DFT results

At the DFT (r2SCAN) level, ZrIr6Al (P4/mmm) (+2% uniaxial strain along [001], other dimensions held) shows a N(E) within ~0.2 eV of EF of 0.846 states/eV per atom, an elastic strain energy of 7.238 meV per atom and a uniaxial stress σ (positive in tension) of 7.496 GPa.

According to optB86b-vdW, hexagonal NiS2 (P6_3mc, no. 186) (-3.6% uniaxial strain parallel to [11-20]) has a N(E) within ~0.2 eV of EF of 0.380 states/eV per atom.

According to mBEEF, cubic HgS (Pm-3m, no. 221) has a N(E) within ~0.2 eV of EF of 1.003 states/eV per atom and an average electron speed at the Fermi level of 3.937 10⁵ m/s.

At the DFT (r2SCAN) level, orthorhombic CoFe3Ni3Pd (Imm2, no. 44) shows a N(E) within ~0.2 eV of EF of 0.563 states/eV per atom, a spin polarization near the Fermi level of -52.37 % and a maximum local spin moment of 3.085 Bohr magnetons.